DFT results

According to transition-state theory on r2SCAN+rVV10, the etch step (*Si)2(*SiCl)Si• + CH3F(g) → (*Si)2(*SiCl)SiF + CH3(g) (the dangling bond taking F from CH3F) on Cl-terminated Si(100)-(2×1) (one Cl per dimer atom) (1.18 nm² cell) (remark: this method missed its lab check on barriers; semilocal DFT tends to lower or remove radicals' barriers) has a log10 of the elementary-step rate per free surface site in s⁻¹ from the gas at p = 1 Torr and T = 25 °C of -2.0, a log10 of the elementary-step rate per free surface site in s⁻¹ from the gas at p = 1 Torr and T = 250 °C of 0.3, a log10 of the elementary-step rate per free surface site in s⁻¹ from the gas at p = 1 Torr and T = 600 °C of 1.9, a common logarithm of the rate coefficient in s⁻¹ for crossing the barrier from the adsorbed state at 25 °C of 4.2 and a common logarithm of the rate coefficient in s⁻¹ for crossing the barrier from the adsorbed state at 250 °C of 7.6.
At the transition-state theory on RPBE//r2SCAN+rVV10 level, the etch step (*O)SiF3 + HF(g) → *OH + SiF4(g) (HF breaking the last Si-O back bond; once the site has reacted with 1 HF) on OH-terminated α-quartz SiO₂(0001) (9.7 geminal silanols/nm²) (1.44 nm² cell) (remark: r2SCAN+rVV10 missed its lab check on barriers; a higher saddle may lie on the way) shows a log10 of the gas-surface reaction rate per open site in s⁻¹ at 1 Torr and 25 °C, gas phase as the initial state of -24.5, a log10 of the gas-surface reaction rate per open site in s⁻¹ at 1 Torr and 250 °C, gas phase as the initial state of -13.4 and a log10 of the gas-surface reaction rate per open site in s⁻¹ at 1 Torr and 600 °C, gas phase as the initial state of -7.4.